compound  space group  method  result
AsB<sub>8</sub>P  R3m  r²SCAN+rVV10  crystal density 3.30 g/cm3; energy above the convex hull of competing phases 40 meV/atom; cohesive energy 5.94 eV/atom
Ca3PtP2  Pnma  r2SCAN meta-GGA  crystal density 4.60 g/cm3; energy above the convex hull of competing phases 56 meV/atom; cohesive energy 4.35 eV/atom
LiNaS<sub>2</sub>Sn  Cmc2<sub>1</sub>  rev-vdW-DF2  crystal density 3.40 g/cm3; total DOS at the Fermi energy 0.076 per eV per atom
FKO<sub>2</sub>Ta  P3<sub>1</sub>21  r2SCAN meta-GGA  crystal density 6.67 g/cm3; energy above the convex hull of competing phases 147 meV/atom; cohesive energy 5.90 eV/atom; total DOS at the Fermi energy 0.32 per eV per atom
AgBr<sub>6</sub>CuHgZn  C2  r²SCAN+rVV10  crystal density 5.38 g/cm3; energy above the convex hull of competing phases 46 meV/atom; cohesive energy 2.44 eV/atom
tricobalt phosphide  P4/nmm  DFT (PBEsol)  crystal density 7.92 g/cm3; energy above the convex hull of competing phases 34 meV/atom; total DOS at the Fermi energy 0.70 per eV per atom
O<sub>2</sub>Si<sub>7</sub>Y<sub>2</sub>  R-3m  DFT (PBEsol)  crystal density 3.37 g/cm3; energy above the convex hull of competing phases 46 meV/atom
Nb<sub>4</sub>Zn<sub>2</sub>Zr<sub>3</sub>  I4/mmm  r2SCAN meta-GGA  crystal density 7.62 g/cm3; energy above the convex hull of competing phases 17 meV/atom; cohesive energy 5.19 eV/atom; total DOS at the Fermi energy 0.93 per eV per atom